Calculations on the (010) surface of Cu5PdY6 (Cmmm, No. 65) (21.8 Å thick) with HISS yield a theoretical E_gap of 0.0 eV. With HISS, we obtain for Mo2TiS5Se (Cm, No. 8) a theoretical E_gap of 0.6 eV. Calculations on the (10-10) surface of triiron aluminide (Fe3Al) (P63/mmc, No. 194) (8.8 Å thick) with hybrid DFT (HSE06) yield a theoretical E_gap of 0.0 eV. Experiment gives bulk Fe3Al (Fm-3m) a band gap of 0 eV (metallic, no gap). Calculations on Sr4SnSiO8 (F222) with hybrid DFT (HSE06) yield a theoretical E_gap of 4.4 eV.